crystal & symmetry & functional & computed lowest direct band-gap energy E_dir [eV] \\
\hline
TiSn2S4Se2 & P-3m1, trigonal & TM & 0.504 \\